Calculated properties

Li2CoF4 (space group I4/mmm) by r²SCAN+U → atomic volume 10.0 A^3/atom
In3Te (space group Pm-3m) by r²SCAN+rVV10 → net spin moment 0.00 μ_B/atom
Th3RhAl5 (space group P-62m) by PBEsol → bulk resistivity at room temperature 38.1 uOhm cm
PaRuSn (space group Pnma) by r²SCAN → B 96 GPa, shear elastic modulus 34 GPa, elastic modulus 91 GPa
InGaO3 (space group R3c) by HSE06 → computed Eg^dir 3.54 eV, density ρ 7.04 g/cm^3, energy above the lowest-energy combination of other phases 61 meV atom⁻¹ [lab value: InGaO3 (β-Ga2O3 type, C2/m): band gap 3.3 eV (approximate)]
Rb2LiH2(BH4) (space group P-4m2) by r²SCAN → computed energy gap 3.08 eV
LiAgS (space group F-43m) by HSE06 → computed energy gap 1.55 eV
Pt2Al3 (space group P-3m1) by rev-vdW-DF2 → atomic volume 16.1 A^3/atom
YbNi4Si (space group Cmmm) by PBE → net spin moment 0.00 μ_B/atom
SrPd2P2 (space group I4/mmm) by r²SCAN → r2SCAN resistivity of a square wire of width 8 nm at 300 K 23.1 uOhm cm
Na2Ge(BO3)2 (space group R-3m) by HSE06 → computed Eg^dir 4.04 eV
Tl2Se2S (space group Cmc21) by r²SCAN+rVV10 → atomic volume 28.3 A^3/atom